DFT results

Compound; Space group; Case; Theory; Remark; Result
wurtzite AlN; P63mc; Pd on Al's site, net spin 3 μB at charge 0 and 2 μB at charge -1; r²SCAN + one-dimensional multiphonon theory with HSE06 coupling; "other routes probably dominate; such values missed their lab check badly, and real capture can be far faster"; direct multiphonon-emission cross section for valence-band hole capture at room temperature, q = -1 4.3e-22 cm²
gallium arsenide; -; Mo_i, spin state with total moment 2 μB for defect charge +2 and 1 μB for defect charge +1; HISS + one-dimensional multiphonon theory with HSE06 coupling; "from an extrapolated curve; such values missed their lab check badly, and real capture can be far faster"; direct multiphonon-emission cross section for valence-band hole capture at room temperature, q = +1 3.4e-18 cm²
zinc-blende boron nitride; -; H_i, spin state with total moment 0 μB for defect charge +1 and 1 μB for defect charge 0; DD-r²SCAN + one-dimensional multiphonon theory with HSE06 coupling; "from an extrapolated curve; such values missed their lab check badly, and real capture can be far faster"; electron capture cross-section σn at room temperature via direct multiphonon emission, defect charge q = +1 before capture 2.9e-16 cm²
3C-silicon carbide; -; Mn_Si, spin state with total moment 2 μB for defect charge +1 and 3 μB for defect charge 0; DD-r²SCAN + one-dimensional multiphonon theory with HSE06 coupling; "other routes probably dominate; such values missed their lab check badly, and real capture can be far faster"; direct multiphonon-emission cross section for valence-band hole capture at room temperature, q = 0 8.6e-20 cm²
wurtzite GaN; P63mc; Mg on Ga's site next to a vacancy of Ga, net spin 2 μB at charge -2 and 1 μB at charge -3; HISS + one-dimensional multiphonon theory with HSE06 coupling; "the pair isn't bound at some charges; such values missed their lab check badly, and real capture can be far faster"; electron capture cross-section σn at room temperature via direct multiphonon emission, defect charge q = -2 before capture 1.1e-21 cm²
tetragonal strontium titanate; -; Co_Ti, total spin moment of 3 μB in the 0 charge state and 4 μB in the -1 charge state, with a metastable structure in the 0 charge state; HISS + one-dimensional multiphonon theory with HSE06 coupling; "depends on the cell's size; may include a distortion of the host itself; such values missed their lab check badly, and real capture can be far faster"; electron capture cross-section σn at room temperature via direct multiphonon emission, defect charge q = 0 before capture 2.6e-23 cm²
gallium phosphide; -; Hf_Ga, spin state with total moment 1 μB for defect charge 0 and 2 μB for defect charge -1; HISS + one-dimensional multiphonon theory with HSE06 coupling; such values missed their lab check badly, and real capture can be far faster; electron capture cross-section σn at room temperature via direct multiphonon emission, defect charge q = 0 before capture 1.9e-15 cm²
fluorite calcium fluoride; -; F_i, spin state with total moment 0 μB for defect charge +1 and 1 μB for defect charge 0; HSE06 + one-dimensional multiphonon theory; "the spin is unsure; may be a broken-symmetry spin state; one vibration describes it poorly; such values missed their lab check badly, and real capture can be far faster"; "direct multiphonon-emission cross section for valence-band hole capture at room temperature, q = 0 1.8e-18 cm²; direct multiphonon-emission cross section for valence-band hole capture at 150 K, q = 0 1.8e-21 cm²; direct multiphonon-emission cross section for valence-band hole capture at 450 K, q = 0 1.9e-17 cm²; direct multiphonon hole capture coefficient at room temperature for the defect in charge state 0 1.1e-11 cm³/s; activation energy of the hole capture cross section near 300 K for charge state 0 0.18 eV"
HZO; Pc; Sc_Hf–V_O, O position, neighbour shell 2 Hf + 2 Zr averaging 2.19 Å, spin moment 0 μB at q = -1, 1 μB at q = -2; HISS + one-dimensional multiphonon theory with HSE06 coupling; "the pair isn't bound at some charges; from an extrapolated curve; such values missed their lab check badly, and real capture can be far faster"; electron capture cross-section σn at room temperature via direct multiphonon emission, defect charge q = -1 before capture 1.1e-16 cm²
rhombohedral lanthanum aluminate; R-3c; Fe_Al, spin state with total moment 5 μB for defect charge 0 and 4 μB for defect charge -1; DD-r²SCAN + one-dimensional multiphonon theory with HSE06 coupling; "from an extrapolated curve; other routes probably dominate; depends on where the coupling is taken; such values missed their lab check badly, and real capture can be far faster"; electron capture cross-section σn at room temperature via direct multiphonon emission, defect charge q = 0 before capture 2.3e-19 cm²
beta-silicon nitride; -; Tc_Si, spin state with total moment 2 μB for defect charge +1 and 1 μB for defect charge 0; r²SCAN + one-dimensional multiphonon theory with HSE06 coupling; such values missed their lab check badly, and real capture can be far faster; direct multiphonon-emission cross section for valence-band hole capture at room temperature, q = 0 9.8e-18 cm²
silicon; -; C_Si–Sb_Si, spin state with total moment 1 μB for defect charge 0 and 0 μB for defect charge -1; HSE06 + one-dimensional multiphonon theory; such values missed their lab check badly, and real capture can be far faster; "electron capture cross-section σn at room temperature via direct multiphonon emission, defect charge q = 0 before capture 4.1e-15 cm²; electron capture cross-section σn at 150 K via direct multiphonon emission, defect charge q = 0 before capture 2.8e-15 cm²; electron capture cross-section σn at 450 K via direct multiphonon emission, defect charge q = 0 before capture 4.2e-15 cm²; Cn (300 K, direct multiphonon capture, defect charge q = 0 before capture) 8.6e-08 cm³/s; Eσ for electron capture near 300 K, initial charge state q = 0 0.01 eV"
magnesium oxide; -; Co_Mg, total spin moment of 0 μB in the +1 charge state and 1 μB in the 0 charge state, with a metastable structure in the 0 charge state; r²SCAN + one-dimensional multiphonon theory with HSE06 coupling; "the spin is unsure; a lower electronic state was found; a real capture probably passes through an excited state; from an extrapolated curve; other routes probably dominate; such values missed their lab check badly, and real capture can be far faster"; electron capture cross-section σn at room temperature via direct multiphonon emission, defect charge q = +1 before capture 1.8e-21 cm²
hexagonal lanthanum oxide; -; Ge_La, spin state with total moment 0 μB for defect charge -1 and 1 μB for defect charge -2; DD-r²SCAN + one-dimensional multiphonon theory with HSE06 coupling; "one charge is never the lowest (negative U); one vibration describes it poorly; from an extrapolated curve; such values missed their lab check badly, and real capture can be far faster"; electron capture cross-section σn at room temperature via direct multiphonon emission, defect charge q = -1 before capture 4.4e-22 cm²
corundum (alumina); -; Ge_Al–V_O, spin state with total moment 0 μB for defect charge -1 and 1 μB for defect charge -2; r²SCAN + one-dimensional multiphonon theory with HSE06 coupling; "a lower electronic state was found; the carrier changes its orbital on the way; one vibration describes it poorly; such values missed their lab check badly, and real capture can be far faster"; electron capture cross-section σn at room temperature via direct multiphonon emission, defect charge q = -1 before capture 1.3e-18 cm²
monoclinic hafnium oxide; P21/c; In_Hf–Nb_Hf, total spin moment of 1 μB in the -1 charge state and 2 μB in the -2 charge state, with a metastable structure in the -1 charge state; DD-r²SCAN + one-dimensional multiphonon theory with HSE06 coupling; "the pair isn't bound at some charges; such values missed their lab check badly, and real capture can be far faster"; electron capture cross-section σn at room temperature via direct multiphonon emission, defect charge q = -1 before capture 4.7e-18 cm²
zinc telluride; -; Sn_Zn, spin state with total moment 1 μB for defect charge +1 and 0 μB for defect charge 0; HSE06 + one-dimensional multiphonon theory; "other routes probably dominate; such values missed their lab check badly, and real capture can be far faster"; "electron capture cross-section σn at room temperature via direct multiphonon emission, defect charge q = +1 before capture 4.3e-24 cm²; electron capture cross-section σn at 450 K via direct multiphonon emission, defect charge q = +1 before capture 2.8e-21 cm²; Cn (300 K, direct multiphonon capture, defect charge q = +1 before capture) 1.5e-16 cm³/s"
c-indium oxide; -; Se_O, spin state with total moment 1 μB for defect charge +5 and 0 μB for defect charge +4; HISS + one-dimensional multiphonon theory with HSE06 coupling; "it has rearranged away from the named sites; one charge is never the lowest (negative U); an unsure charge correction; other routes probably dominate; such values missed their lab check badly, and real capture can be far faster"; electron capture cross-section σn at room temperature via direct multiphonon emission, defect charge q = +5 before capture 1.7e-24 cm²
IGZO; P2/m; Ga_Zn–O_i, ordered-cation model, N↑ − N↓ equivalent to 1 μB at q = 0 and 0 μB at q = -1; HISS + one-dimensional multiphonon theory with HSE06 coupling; "one charge is never the lowest (negative U); depends on where the coupling is taken; such values missed their lab check badly, and real capture can be far faster"; electron capture cross-section σn at room temperature via direct multiphonon emission, defect charge q = 0 before capture 8.9e-17 cm²
wurtzite ZnO; P63mc; Te on O's site, net spin 1 μB at charge +1 and 0 μB at charge 0; HISS + one-dimensional multiphonon theory with HSE06 coupling; "from an extrapolated curve; depends on where the coupling is taken; such values missed their lab check badly, and real capture can be far faster"; direct multiphonon-emission cross section for valence-band hole capture at room temperature, q = 0 1.8e-17 cm²
cubic scandium oxide; -; V_Sc, at the Sc site with 6 O neighbors (average distance 2.12 Å), spin moment 1 μB in the 0 charge state and 0 μB in the -1 charge state; DD-r²SCAN + one-dimensional multiphonon theory with HSE06 coupling; "one charge is never the lowest (negative U); from an extrapolated curve; such values missed their lab check badly, and real capture can be far faster"; direct multiphonon-emission cross section for valence-band hole capture at room temperature, q = -1 1.9e-15 cm²
α-quartz silica; P3221; Ge_Si–Na_i, total spin moment of 0 μB in the +1 charge state and 1 μB in the 0 charge state, with a metastable structure in the 0 charge state; HSE06 + one-dimensional multiphonon theory; "one charge is never the lowest (negative U); the carrier changes its orbital on the way; from an extrapolated curve; near or past the s-wave limit, so it only shows fast capture; such values missed their lab check badly, and real capture can be far faster"; "electron capture cross-section σn at room temperature via direct multiphonon emission, defect charge q = +1 before capture 1e-12 cm²; electron capture cross-section σn at 150 K via direct multiphonon emission, defect charge q = +1 before capture 1.1e-12 cm²; electron capture cross-section σn at 450 K via direct multiphonon emission, defect charge q = +1 before capture 9.1e-13 cm²; Cn (300 K, direct multiphonon capture, defect charge q = +1 before capture) 1.7e-05 cm³/s; Eσ for electron capture near 300 K, initial charge state q = +1 0.00 eV"
rutile tin dioxide; P42/mnm; Cr_Sn, spin state with total moment 2 μB for defect charge +2 and 1 μB for defect charge +1; HSE06 + one-dimensional multiphonon theory; "the spin is unsure; such values missed their lab check badly, and real capture can be far faster"; "direct multiphonon-emission cross section for valence-band hole capture at room temperature, q = +1 3.1e-20 cm²; direct multiphonon-emission cross section for valence-band hole capture at 150 K, q = +1 7.7e-23 cm²; direct multiphonon-emission cross section for valence-band hole capture at 450 K, q = +1 4.4e-19 cm²; direct multiphonon hole capture coefficient at room temperature for the defect in charge state +1 3.1e-13 cm³/s; activation energy of the hole capture cross section near 300 K for charge state +1 0.19 eV"
2H-tungsten diselenide; P63/mmc; Re_W, spin state with total moment 0 μB for defect charge +1 and 1 μB for defect charge 0; HISS + one-dimensional multiphonon theory with HSE06 coupling; "the carrier changes its orbital on the way; from an extrapolated curve; such values missed their lab check badly, and real capture can be far faster"; electron capture cross-section σn at room temperature via direct multiphonon emission, defect charge q = +1 before capture 3e-14 cm²
monoclinic zirconia; P21/c; N_i, spin state with total moment 0 μB for defect charge +3 and 1 μB for defect charge +2; HISS + one-dimensional multiphonon theory with HSE06 coupling; "the host also self-traps holes; the repulsion is overstated; such values missed their lab check badly, and real capture can be far faster"; direct multiphonon-emission cross section for valence-band hole capture at room temperature, q = +2 9.1e-20 cm²
rutile titanium dioxide; P42/mnm; V_Ti, total spin moment of 1 μB in the -1 charge state and 0 μB in the -2 charge state, with a metastable structure in the -2 charge state; r²SCAN + one-dimensional multiphonon theory with HSE06 coupling; "one charge is never the lowest (negative U); depends on the cell's size; the host also self-traps holes; from an extrapolated curve; near or past the s-wave limit, so it only shows fast capture; such values missed their lab check badly, and real capture can be far faster"; direct multiphonon-emission cross section for valence-band hole capture at room temperature, q = -2 6.5e-15 cm²
sinoite (disilicon dinitride oxide); -; Ti_Si, spin state with total moment 0 μB for defect charge 0 and 1 μB for defect charge -1; DD-r²SCAN + one-dimensional multiphonon theory with HSE06 coupling; such values missed their lab check badly, and real capture can be far faster; electron capture cross-section σn at room temperature via direct multiphonon emission, defect charge q = 0 before capture 1.7e-24 cm²
bromellite (beryllium oxide); -; B_Be, spin state with total moment 1 μB for defect charge 0 and 0 μB for defect charge -1; HISS + one-dimensional multiphonon theory with HSE06 coupling; "one charge is never the lowest (negative U); such values missed their lab check badly, and real capture can be far faster"; electron capture cross-section σn at room temperature via direct multiphonon emission, defect charge q = 0 before capture 3.5e-15 cm²
zinc-blende ZnSe; F-43m; Se on Zn's site, net spin 0 μB at charge 0 and 1 μB at charge -1; r²SCAN + one-dimensional multiphonon theory with HSE06 coupling; "a lower electronic state was found; one vibration describes it poorly; such values missed their lab check badly, and real capture can be far faster"; electron capture cross-section σn at room temperature via direct multiphonon emission, defect charge q = 0 before capture 1.3e-16 cm²
β-Ga2O3; C2/m; C on O's site next to a vacancy of O, on the O site with 3 Ga neighbours at a mean 1.91 Å and the O site with 4 Ga neighbours at a mean 2.01 Å, net spin 0 μB at charge +2 and 1 μB at charge +1, in a metastable form at charge +2; r²SCAN + one-dimensional multiphonon theory with HSE06 coupling; "one charge is never the lowest (negative U); other routes probably dominate; depends on where the coupling is taken; such values missed their lab check badly, and real capture can be far faster"; electron capture cross-section σn at room temperature via direct multiphonon emission, defect charge q = +2 before capture 5.5e-21 cm²
germanium; -; Al_Ge–Al_Ge, spin state with total moment 1 μB for defect charge -1 and 0 μB for defect charge -2; HISS + one-dimensional multiphonon theory with HSE06 coupling; "the pair isn't bound at some charges; such values missed their lab check badly, and real capture can be far faster"; electron capture cross-section σn at room temperature via direct multiphonon emission, defect charge q = -1 before capture 2.2e-18 cm²
indium phosphide; -; As_In, spin state with total moment 0 μB for defect charge +2 and 1 μB for defect charge +1; HISS + one-dimensional multiphonon theory with HSE06 coupling; "from an extrapolated curve; other routes probably dominate; such values missed their lab check badly, and real capture can be far faster"; electron capture cross-section σn at room temperature via direct multiphonon emission, defect charge q = +2 before capture 1.4e-16 cm²